Calculated properties

Crystal; Space group; Case; Functional; Remark; Result; measured
chalcopyrite copper gallium telluride; I4̄2d; Ge_Te center, on 1 of 16 sublattice sites; r2SCAN; -; substitution energy 1.7 eV; -
Sc₂AlSi₂; P4/mbm; Tl_Al center, on 1 of 6 sublattice sites; HSE06; -; density of states within about 0.4 eV of the Fermi level 0.289 states/eV per atom; -
δ-Pd2Al3; P-3m1; -; LDA; -; density of states within about 0.4 eV of the Fermi level 0.238 states/eV per atom; -
majindeite (Mg₂Mo₃O₈); -; Na_Mg center (6-fold site), on 1 of 4 sublattice sites; PBEsol; doubtful: this method may have relaxed the cell to another structure than the given one; density of states within about 0.4 eV of the Fermi level 0.315 states/eV per atom; -
La₈As₃PSe₄; R3̄m; Sr_La center (next to 2 As, 1 P and 3 Se), on 1 of 16 sublattice sites; r2SCAN; -; density of states within about 0.4 eV of the Fermi level 0.389 states/eV per atom; -
NaBi₂TaO₆; R3; -; HSE06; -; "calculated widest gap near the Fermi level 4.311 eV; calculated gap between filled and empty levels 4.311 eV"; -
K₄CdBr₆; R3̄c; -; DSH; -; "calculated widest gap near the Fermi level 6.353 eV; calculated gap between filled and empty levels 6.353 eV"; -
ZrW₂O₈ (zirconium tungstate); P3̄m1; -; HSE06+D3(BJ); -; mean electron effective mass 0.80 m_e; -
WMo₂SSe₅; Cm; sheet, 2-layer-thick film; r2SCAN+D3(BJ); -; cleavage energy 0.5 J/m2; -
Ni₆GeTe₂; I4mm; Se_Te center (8-fold site), on 1 of 8 sublattice sites; HSE06; -; density of states within about 0.4 eV of the Fermi level 0.373 states/eV per atom; -
ordered AlAs₀.₆Sb₀.₄ (112̄0); R3m; 8.3 Å thick; HSE06; -; "mean distance to the nearest neighbour 2.481 Å; distance between the film's outermost nuclei 7.215 Å; shortest distance between two atoms 2.422 Å"; -
4H-silver(I) iodide; -; sheet, 4-layer-thick film; HSE06+D3; -; "mean distance to the nearest neighbour 2.866 Å; height between the outermost atoms 26.17 Å; mean spacing of the layers 7.372 Å"; -
OsTlOCl₄; -; As_O center in a sheet, on 1 of 4 sublattice sites; MVS; -; work function 6.7 eV; -
Ru2Si; Pnma; -; r2SCAN+D3(BJ); -; volume 13 Å³/atom; -
Mg₃YNi₈; R3m; Cd_Mg center (next to 4 Mg and 12 Ni), on 1 of 12 sublattice sites; r2SCAN; -; density of states within about 0.4 eV of the Fermi level 0.883 states/eV per atom; -
rock-salt yttrium mononitride; Fm3̄m; F_N center, x_F = 12.5%; HSE06; -; "calculated widest gap near the Fermi level 0.869 eV; calculated gap between filled and empty levels 0.000 eV"; undoped YN (Fm-3m): band gap 1.5 eV
Sc₂InN; Cmcm; V_N⁰ center, 32-site supercell; HSEsol; -; density of states within about 0.4 eV of the Fermi level 0.474 states/eV per atom; -
Y2ZnSn; P21/m; (001) surface, 7.9 Å film; LDA; -; work function 3.0 eV; -
TaPt₂S₃Se₃; P3m1; -; HSEsol; -; density of states within about 0.4 eV of the Fermi level 0.178 states/eV per atom; -
A15 V₃Sn; -; Re_V center, on 1 of 24 sublattice sites; PET-MAD-S 1.6 (machine-learned potential); -; substitution energy -0.1 eV; -
Ti₅Ru₄Pd (101); P4/mmm; 9.0 Å thick; rev-vdW-DF2; -; density of states within about 0.2 eV of the Fermi level 0.875 states/eV per atom; -
ordered Mg₀.₇₅Zn₀.₂₅Pt; C2/m; In_Mg center (next to 8 Pt and 4 Zn), on 1 of 12 sublattice sites; LDA; doubtful; density of states within about 0.4 eV of the Fermi level 0.244 states/eV per atom; -
K₃Cu₃P₂; R3̄m; Heᵢ⁰ center, 32-site supercell; PBEsol; -; "calculated widest gap near the Fermi level 1.191 eV; calculated gap between filled and empty levels 1.191 eV"; -
Fr₂ZnSe₂; Ibam; Al_Zn center, on 1 of 6 sublattice sites; HSE06; -; "calculated widest gap near the Fermi level 2.458 eV; calculated gap between filled and empty levels 0.000 eV"; -